First-principles data

With MACE-MPA-0 (machine-learned potential), we obtain for monoclinic Li₄NbCu₃O₈ (lithium niobium copper oxide) (C2/m) ((001) biaxial strain, ε = +1.5%) a strain energy of 2.795 meV per atom and a ⟨σ∥⟩ (tension positive) of 2.920 GPa.

In the lab, SiC (R3m) shows a = 3.08, c = 52.89 Å (21R). In the lab, SiC (4-layer polytype, P63mc) shows a density of 3.18 g/cm³ (ceramic, sintered, mixed 4H/6H, powder with 0.38 wt% O). Calculations on 21R-SiC with PBEsol yield a lattice parameter a of 3.079 Å, a c of 52.87 Å, a density of 3.221 g/cm3, an average nearest-neighbour interatomic distance of 1.885 Å and a d_min(Si–any atom) of 1.885 Å.

With MACE-MPA-0+D3(BJ) (machine-learned potential), we obtain for PbAl2SnO6 (Imm2) (remark: without LO-TO splitting) a highest phonon wavenumber at q = 0 (without LO–TO splitting) of 747 1/cm.

Calculations on Mo2TiCrN4 (P2/m) with r2SCAN yield an electronic density of states near the Fermi level (within about 0.4 eV) of 0.431 states/eV per atom and a maximum spin magnetic moment on a single atom of 2.359 μ_B.

Calculations on Sn3Sb2Te6 (C2/m) (+1% biaxial strain in the (010) plane) with PBEsol yield an electronic density of states near the Fermi level (within about 0.4 eV) of 0.347 states/eV per atom, a strain energy of 1.975 meV per atom and a ⟨σ∥⟩ (tension positive) of 1.024 GPa.

Calculations on trigonal CoIrNiSi₆ (cobalt iridium nickel silicide) (P3m1) with MACE-MPA-0 (machine-learned potential) yield a bulk elastic modulus of 175 GPa.

Calculations on half-Heusler ScNiSb (F4̄3m) with PET-OMat-S (machine-learned potential) yield a bulk elastic modulus of 104 GPa.

With LAK, we obtain for ZrTi5N6 (C2/m) (-1% biaxial strain in the (001) plane) a calculated energy gap of 0.00 eV.

Calculations on orthorhombic HoMnB₄ (holmium manganese boride) (Pbam) with PBE yield a volume per atom of 9.5 A^3/atom.

As measured, ScN (Fm-3m) has a formation enthalpy of -75 kcal/mol (298 K). Calculations on ScN (P-6m2) with rev-vdW-DF2 yield an E_form of -1.69 eV/atom.

With PBE, we obtain for orthorhombic NaAgS (sodium silver sulfide) (Pnma) a GH of 9.45 GPa, a VRH Young's modulus of 24.72 GPa, a Poisson's ratio (Hill) of 0.308, a speed of sound (longitudinal, polycrystalline) of 3.031 km s⁻¹, a S-wave velocity of the polycrystalline material of 1.596 km s⁻¹ and a Debye temperature from elastic constants of 183.4 K.

Calculations on tetragonal TeSe₃ (P4/mmm) (uniaxial [001] strain of -0.8%) with r2SCAN yield a mean Fermi velocity ⟨vF⟩ of 12.82 10⁵ m/s, a strain energy of 0.826 meV per atom and an axial stress under uniaxial loading (tensile positive) of -1.066 GPa.

With AM05, we obtain for tetragonal KCdSb (potassium cadmium antimonide) (P4/nmm) (uniaxial [110] strain of +1.5%) a volume per atom of 31.9 A^3/atom.

With PBEsol, we obtain for Mg2CdZnS4 (Pm) (+0.75% biaxial strain in the (010) plane) an electron effective mass m* of 0.19 m0.

Calculations on InAlPSb (Pmm2) with PBEsol yield a volume per atom of 27.0 A^3/atom.

With LDA, we obtain for a free-standing 2D crystal of HfMoS₄ (hafnium molybdenum sulfide) (isotropic in-plane strain of +2.25%) a work function of 6.44 eV.

With LDA, we obtain for Ni4SiGe3 (P21/m) (-0.8% biaxial strain in the (010) plane) an electronic density of states near the Fermi level (within about 0.4 eV) of 0.283 states/eV per atom, a strain energy of 0.990 meV per atom and a ⟨σ∥⟩ (tension positive) of -1.425 GPa.

Experimentally, Si (Fd-3m) has a bulk modulus of 99 GPa (experimental reference value). Calculations on diamond cubic Si (Fd3̄m) with r2SCAN yield a bulk elastic modulus of 97 GPa.

Calculations on monoclinic Cd₂ZnSSe₂ (Cm) with MACE-MPA-0 (machine-learned potential) yield an E_form of -0.67 eV/atom.

With PBEsol, we obtain for orthorhombic In₂BiBr (indium bismuth bromide) (Imm2) ((001) biaxial strain, ε = +0.75%) a distance from bromine to the furthest atom in its first coordination sphere of 3.034 Å and a perpendicular strain ε⊥ along the (001) normal of -0.665 %.

Calculations on cubic Ru-Ir compound RuIr (Pm3̄m) with LDA yield a magnetic moment of 0.00 μB per atom.

Calculations on InGaSb2 (P3m1) (-3.6% uniaxial strain along [11-20]) with LDA yield a strain energy of 9.257 meV per atom and an axial stress under uniaxial loading (tensile positive) of -2.778 GPa.

With HSE06@PBE, we obtain for monoclinic Hf₂ZrS₆ (hafnium zirconium sulfide) (C2/m) ((001) biaxial strain, ε = +3%) a calculated energy gap of 1.87 eV.

With SCAN, we obtain for tetragonal TlReS₄ (thallium rhenium sulfide) (I4₁/amd) a volume per atom of 29.8 A^3/atom.

With PBEsol, we obtain for monoclinic VNbO₄ (vanadium niobium oxide) (Pc) ((001) biaxial strain, ε = +0.8%) an electronic density of states near the Fermi level (within about 0.4 eV) of 0.401 states/eV per atom, a spin polarization P close to the Fermi level of 68.81 %, a maximum spin magnetic moment on a single atom of 1.627 μ_B, a strain energy of 1.351 meV per atom and a ⟨σ∥⟩ (tension positive) of 2.887 GPa.

Calculations on trigonal InGaAlAs₃ (indium gallium aluminum arsenide) (P3m1) with PBE yield a volume per atom of 25.6 A^3/atom.

Calculations on orthorhombic ordered Ge₀.₅Si₀.₅O₂ (Cmmm) ((001) biaxial strain, ε = +1%) with GW (G₀W₀@PBE) yield a calculated energy gap of 5.20 eV.

Calculations on trigonal As₂AlNP₂ (P3m1) with PBEsol yield a density of 3.586 g/cm3, an average nearest-neighbour interatomic distance of 2.255 Å, a lattice parameter a of 3.597 Å, a c of 10.45 Å and an average As-site bond length (first coordination sphere) of 2.221 Å.

Calculations on monoclinic InY₃Al₂N₆ (indium yttrium aluminum nitride) (Cm) with LDA yield a harmonic mean of the directional hole effective masses of 0.696 m0.

With PET-MAD-S 1.6 (machine-learned potential), we obtain for trigonal TaNbCN (P3m1) (uniaxial [0001] strain of +1.5%) a volume per atom of 13.7 A^3/atom.

Calculations on monoclinic MgSn₅O₆ (magnesium tin oxide) (Cm) with PBE+D3(BJ) (remark: doubtful) yield an average high-frequency dielectric constant of 7.461 and a direction-averaged n(0) of 2.732.

With r²SCAN+D3(BJ), we obtain for cubic RuO₄ (ruthenium oxide) (P4̄3n) ((111) biaxial strain, ε = -2.4%) a calculated energy gap of 2.54 eV.